According to DFT (PBE), PdBa₂O₃(100) in Immm (9.7 Å thick) has a N(E) within ~0.2 eV of E_F of 0.323 states/eV per atom.

At the DFT (PBEsol) level, Ni₂GeSi(010) in P2₁/m (5.0 Å thick) shows a N(E) within ~0.2 eV of E_F of 0.502 states/eV per atom.

At the DFT (PBEsol) level, a (100) slab of TiSi (~7 Å thick, outermost Ti replaced by V) shows a N(E) within ~0.2 eV of E_F of 0.893 states/eV per atom, an electron spin polarization in an energy window around E_F of 11.88 % and a largest on-site spin moment of 0.174 μB.

According to DFT (PBEsol), CuNiIrRu(110) in Pmm2 (8.7 Å thick) has a N(E) within ~0.2 eV of E_F of 1.171 states/eV per atom.

According to DFT (PBE), Au₂Ge₂Te₅(112̄0) in P3̄m1 (4.2 Å thick) (remark: doubtful) has a N(E) within ~0.2 eV of E_F of 0.657 states/eV per atom.

At the AM05 level, MnRbTe₂ in I4̄m2 shows a N(E) within ~0.2 eV of E_F of 0.399 states/eV per atom, an average Fermi velocity of 3.892 10⁵ m/s, an electron spin polarization in an energy window around E_F of 100 % and a largest on-site spin moment of 4.080 μB.

According to optB88-vdW, GaAuTe₂ in P3m1 has a N(E) within ~0.2 eV of E_F of 0.335 states/eV per atom.

According to DFT (PBE), a two-dimensional crystal of ZrHfSe₆ in Pm (2L) (remark: doubtful) has a N(E) within ~0.2 eV of E_F of 0.152 states/eV per atom.

According to DFT (PBE), NiPd in R-3m has a N(E) within ~0.2 eV of E_F of 1.495 states/eV per atom, an average Fermi velocity of 3.032 10⁵ m/s, an electron spin polarization in an energy window around E_F of -75.87 % and a largest on-site spin moment of 0.798 μB.

At the DFT (PBE) level, a (110) slab of FeCo (~10 Å thick, outermost Fe replaced by Ti) shows a N(E) within ~0.2 eV of E_F of 0.788 states/eV per atom, an electron spin polarization in an energy window around E_F of -11.12 % and a largest on-site spin moment of 2.774 μB.

According to DFT-LDA, Cu₂Y(100) in Imma (6.4 Å thick) has a N(E) within ~0.2 eV of E_F of 0.738 states/eV per atom.

According to SCAN, Ruddlesden-Popper RuBa₂O₄ has a N(E) within ~0.2 eV of E_F of 0.558 states/eV per atom.

At the DFT (PBEsol) level, a (110) slab of FeNi (~10 Å thick, outermost Fe replaced by Al) shows a N(E) within ~0.2 eV of E_F of 0.694 states/eV per atom and a largest on-site spin moment of 2.487 μB.

According to r2SCAN meta-GGA, Hf₆C₅(110) in C2/m (14.0 Å thick) has a N(E) within ~0.2 eV of E_F of 0.336 states/eV per atom.

At the PBE+D3(BJ) level, a two-dimensional crystal of NbFeTe₃ in P2₁/m (layer number N = 1) shows a N(E) within ~0.2 eV of E_F of 0.389 states/eV per atom, an electron spin polarization in an energy window around E_F of 2.09 % and a largest on-site spin moment of 2.151 μB.

At the DFT-LDA level, a two-dimensional crystal of SnZrS₂Se₂ in P2/m (2L) (remark: doubtful) shows a N(E) within ~0.2 eV of E_F of 0.196 states/eV per atom.

At the DFT (PBE) level, AuCu3-type Ga₃Lu(111) (9.8 Å thick) shows a N(E) within ~0.2 eV of E_F of 0.440 states/eV per atom.

According to WC, TaAl in P-6m2 has a N(E) within ~0.2 eV of E_F of 0.501 states/eV per atom and an average Fermi velocity of 5.781 10⁵ m/s.

At the r2SCAN+rVV10 level, a (0001) slab of In₃Ag₂ (thickness: approx. 12 Å) (remark: doubtful) shows a N(E) within ~0.2 eV of E_F of 0.496 states/eV per atom.

At the RPBE level, RuFe(110) in P4/mmm (9.1 Å thick) (remark: doubtful) shows a N(E) within ~0.2 eV of E_F of 1.749 states/eV per atom.

According to r2SCAN meta-GGA, Lu2Pd2In in P4/mbm (remark: doubtful: the k-mesh, or the interpolation on it, may be too coarse) has a N(E) within ~0.2 eV of E_F of 0.521 states/eV per atom.

At the DFT (PBE) level, Nb₂TaC₃ in I4/mmm shows a N(E) within ~0.2 eV of E_F of 0.306 states/eV per atom.

At the DFT (PBEsol) level, the (0001) surface of Ru3Ga in P63/mmc (8.6 Å film) shows a N(E) within ~0.2 eV of E_F of 1.368 states/eV per atom.

At the r2SCAN meta-GGA level, the (101) surface of WPt in P4/mmm (11.4 Å film) shows a N(E) within ~0.2 eV of E_F of 0.907 states/eV per atom.